PBEsol predicts that the band of the bend of SiH bonded to three Si (4 modes per cell) at the reacting site before the step SiH2Cl2(g) → SiHCl2* + H* (at two bonded surface atoms (bare Si and bare Si)) on H-terminated Si(110) (apart from the reaction site) (1.3 nm² per periodic cell) has a harmonic wavenumber (intensity-weighted mean) of 595 cm-1.